Simulation summary

Within r2SCAN meta-GGA, orthorhombic GeNiTe (space group Pmn21, no. 31) is found to have a quadrupole coupling size (Ge) of 49.4 MHz, a highest NQR line (Ge) of 7.99 MHz, a field gradient Vzz (Te) of 7.31 ×10²¹ V/m² and a field gradient's asymmetry (Te) of 0.75.
Within r2SCAN meta-GGA, rhombohedral Ba2O12Pt3Sb (space group R-3m, no. 166) is found to have a quadrupole coupling size (Sb) of 27.9 MHz and a highest NQR line (Sb) of 8.36 MHz.
Within r2SCAN meta-GGA, trigonal Cu2LuNaP2 (space group P-3m1, no. 164) is found to have a quadrupole coupling size (Lu) of 45.3 MHz, a highest NQR line (Lu) of 9.71 MHz, a field gradient Vzz (Cu) of 9.34 ×10²¹ V/m², a field gradient's asymmetry (Cu) of 0.00, a quadrupole coupling size (Cu) of 49.7 MHz and a highest NQR line (Cu) of 24.9 MHz.
Within r²SCAN+rVV10, orthorhombic Ag2Br2CdCl2 (space group Pmn21, no. 31) is found to have a quadrupole coupling size (Cl) of 17.2 MHz and a highest NQR line (Cl) of 8.96 MHz.
Within r2SCAN meta-GGA, hexagonal Ca3InN3 (space group P63/m, no. 176) is found to have a quadrupole coupling size (In) of 615 MHz, a highest NQR line (In) of 102 MHz, a field gradient Vzz (N) of 4.63 ×10²¹ V/m², a field gradient's asymmetry (N) of 0.01, a quadrupole coupling size (N) of 2.29 MHz and a highest NQR line (N) of 1.72 MHz.
Within r2SCAN meta-GGA, hexagonal GaNd3NiS7 (space group P63, no. 173) is found to have a quadrupole coupling size (Ga) of 1.01 MHz and a highest NQR line (Ga) of 0.504 MHz.
triclinic C8H11NO2S (space group P-1, no. 2) was studied in r²SCAN+rVV10, where its quadrupole coupling size (S) equals 6.30 MHz and its highest NQR line (S) equals 3.23 MHz.
monoclinic CoF11NaZr2 (space group C2/m, no. 12) was studied in r²SCAN+U, where its quadrupole coupling size (Co) equals 93.8 MHz, its highest NQR line (Co) equals 19.9 MHz, its field gradient Vzz (Zr) equals 6.00 ×10²¹ V/m², its field gradient's asymmetry (Zr) equals 0.89, its quadrupole coupling size (Zr) equals 25.5 MHz and its highest NQR line (Zr) equals 6.88 MHz.